Simulation summary

Within DFT-PBEsol, the step along [011] on the Al-terminated (100) surface of Ru-Al compound RuAl (Pm-3m) (from the stepped (6 -1 1) surface with 12.6 Å wide terraces, stoichiometric unreconstructed steps one layer high, edge termination most favoured by PBEsol at the middle of the chemical potential range, with 6-coordinate Al as its most undercoordinated atom, evaluated for 13-coordinate Al (neighbours counted to 3.09 Å)) is found to have an outward displacement from the bulk position normal to the vicinal surface of -0.07 angstrom and an average bond length change relative to bulk of -1.2 %. The {100}-microfaceted close-packed step (A step) on the (111) surface of NiSi2 (nickel silicide) (CaF2 type, unreconstructed, intact Si-Ni-Si terrace layer, step height 1 layer, vicinal plane (113), terrace width 5.5 Å, 3rd lowest-energy edge (PBEsol, midpoint μ), min. CN = 4 at Ni, ΔN_Si = −1 per period vs. bulk + terraces, for Ni with CN = 4 (r_cut = 2.80 Å)) was studied in DFT-PBEsol, where its outward displacement from the bulk position normal to the vicinal surface equals -0.24 angstrom, its average bond length change relative to bulk equals -4.9 % and its centre of gravity of the occupied d states referenced to the Fermi energy equals -2.33 eV. The step along [1-10] on the (110) surface of NiAl (Pm-3m) (unreconstructed, one layer high, from the vicinal (2 2 -1) surface with terraces 5.7 Å wide, lowest-energy edge termination in PBEsol at midway chemical potentials, whose least coordinated atom is Al with 7 neighbours, with 0.5 more Al atoms per period than the crystal and its terraces would have, for the Al atom with 13 neighbours within 2.98 Å) was studied in DFT-PBEsol, where its outward displacement from the bulk position normal to the vicinal surface equals 0.07 angstrom and its average bond length change relative to bulk equals -0.2 %. A kink in the A-type step on the (111) surface of Rh (Fm-3m) (Rh atom with coordination number 11 (cutoff 3.20 Å) on the unreconstructed (9 7 13) vicinal surface, kink spacing 6.7 Å, terrace width 8.9 Å) was studied in DFT-PBEsol, where its outward displacement from the bulk position normal to the vicinal surface equals 0.05 angstrom, its average bond length change relative to bulk equals -0.3 % and its centre of gravity of the occupied d states referenced to the Fermi energy equals -2.94 eV.